Simulation summary

amorphous 1:2:1 indium-gallium-zinc oxide, Ga atom (bonded to 4 O; 2.00 Å from the defect) at an O vacancy (charge +2; the missing O was bonded to 1 In and 2 Ga; nearest metals Ga at 2.0 Å, In at 2.4 Å, Ga at 3.0 Å, Ga at 3.1 Å and Ga at 3.2 Å) by LAK on r²SCAN geometries (remark: such values missed their lab check; a learned potential made the glass) => quadrupole coupling C_Q of ⁷¹Ga -19.4 MHz